| compound | symmetry | case | method | remark | result |
|---|---|---|---|---|---|
| BaMg₂PtSi | No. 107 | - | r2SCAN+SOC | - | mean density of states in a window of roughly ±0.4 eV centred on EF 0.391 states/eV per atom |
| magnesium orthosilicate | No. 164 | C dopant on an O site (C_O) (site 1 of 2), 1/24 substitution | PBEsol | - | energy of substitution 9.3 eV |
| MgIrZn | - | thin (110)-oriented layer, thickness ≈ 9 Å, In substituted for the outermost Mg | HSE06 | - | mean density of states in a window of roughly ±0.2 eV centred on EF 0.397 states/eV per atom |
| BaCa2MgSi2O8 | P-3 | Na substituting for Ca, 1 in 6 | PBEsol+D3(BJ) | doubtful: it includes the strain energy of another functional's geometry | energy of substitution 5.0 eV |
| Ti₆ZnAs₂ (101̄0) surface | No. 189 | 5.9 Å thin film | PBEsol | - | vacuum work function 4.0 eV |
| Hf₂ZrTaSi₂ | No. 42 | - | MACE-MPA-0 (machine-learned potential) | - | bulk modulus B0 156 GPa |
| LaCoPdP₂ | - | thin (110)-oriented layer, approximately 8 Å in thickness, {100}-oriented with respect to the parent tetragonal axes | PBEsol | - | mean density of states in a window of roughly ±0.2 eV centred on EF 0.646 states/eV per atom |
| Y₄PdAg₂Ga (101̄0) surface | No. 166 | 5.8 Å thin film | HISS | doubtful: it includes the strain energy of another functional's geometry | specific surface energy 1.2 J/m2 |
| Ta₃NbC (1 1 0) surface | No. 12 | 12.5 Å thin film | r²SCAN | - | specific surface energy 3.3 J/m2 |
| UPd₂Ge₂ (1 0 0) surface | No. 139 | 8.2 Å thin film | LDA | not the ground state | vacuum work function 4.3 eV |
| BaSr₃Sb₄H₄ | No. 1 | - | LDA | doubtful: it includes the strain energy of another functional's geometry | energy of mixing ΔE_mix (reference states: BaSbH and SrSbH, both in space group P1) 4.646 meV/atom |
| L21 NbCo₂Ga | - | - | PBEsol+DMFT | - | maximum PM-phase persistent d-shell moment 0.538 μB; maximum instantaneous local moment of a d shell 1.696 μB; effective mass enhancement 1.963 |